compound & system & theory & remark & result \\
\hline
bare (110) face of Mo & one impact of a neutral 75 eV Ar atom, incidence angle 0° from the normal, aiming point displaced 0.1 Å from the centre of the widest gap between the outermost atoms, closest approach of the incident line 1.56 Å to one topmost Mo and 1.72 Å to another, substrate temperature 0 K & r2SCAN molecular dynamics & one trajectory, not a mean & outgoing kinetic energy of the scattered argon projectile 2.27 eV; percentage of initial kinetic energy retained by the reflected argon 3.0 %; exit angle of the scattered Ar from the surface normal 15 °; change in flight direction of the Ar projectile on reflection 165 ° \\
bare (111) face of Al & one impact of a neutral 25 eV Ar atom, normal incidence, aimed 0.1 Å from the topmost Al atom, impact parameters 0.10 Å to top-layer Al and 1.54 Å to Al lying 2.5 Å below the top, slab temperature 0 K & r2SCAN molecular dynamics & one trajectory, not a mean & outgoing kinetic energy of the scattered argon projectile 1.33 eV; percentage of initial kinetic energy retained by the reflected argon 5.3 %; exit angle of the scattered Ar from the surface normal 6 °; change in flight direction of the Ar projectile on reflection 174 ° \\
GaN (0001) bearing three Cl atoms for each four Ga atoms of the top layer & one impact of a neutral 35 eV Ar atom, θ = 0°, impact point 0.1 Å from the topmost atom, Cl, trajectory 0.13 Å from Cl sitting 2.1 Å above the top and 0.40 Å from top-level Ga, T = 0 K & r2SCAN molecular dynamics & not checked against measurements; one trajectory, not a mean & outgoing kinetic energy of the scattered argon projectile 2.35 eV; percentage of initial kinetic energy retained by the reflected argon 6.7 %; exit angle of the scattered Ar from the surface normal 34 °; change in flight direction of the Ar projectile on reflection 146 ° \\
β-phase Si$_{3}$N$_{4}$(0001) with F at 6.0 per nm² and NH at 6.0 per nm² & one impact of a neutral 25 eV Ar atom, incident at 0° to the surface normal, trajectory 0.15 Å from H (height 0.7 Å above the top) and 0.52 Å from N (depth 0.2 Å below the top), 0 K slab & RPBE molecular dynamics & not checked against measurements; one trajectory, not a mean & outgoing kinetic energy of the scattered argon projectile 2.90 eV; percentage of initial kinetic energy retained by the reflected argon 11.6 % \\
substrate-free graphene & one impact of a neutral 25 eV Ar atom, incident along the normal, aimed at a point 0.1 Å from the highest C atom, on a line that passes 0.10 Å from C at the top and 1.36 Å from C at the top, slab at 0 K & r2SCAN molecular dynamics & not checked against measurements; one trajectory, not a mean & outgoing kinetic energy of the scattered argon projectile 1.48 eV; percentage of initial kinetic energy retained by the reflected argon 5.9 %; exit angle of the scattered Ar from the surface normal 0 °; change in flight direction of the Ar projectile on reflection 180 ° \\
low-cristobalite SiO$_{2}$(101) carrying 4.9 non-geminal silanols per nm², with 2.5 HF per nm² added & one impact of a neutral 25 eV Ar atom, normal incidence, impact line 1.30 Å from an O atom 1.1 Å below the top and 0.26 Å from a Si atom 2.1 Å below the top, slab at 0 K & r2SCAN molecular dynamics & not checked against measurements; one trajectory, not a mean & outgoing kinetic energy of the scattered argon projectile 2.13 eV; percentage of initial kinetic energy retained by the reflected argon 8.5 %; exit angle of the scattered Ar from the surface normal 29 °; change in flight direction of the Ar projectile on reflection 151 ° \\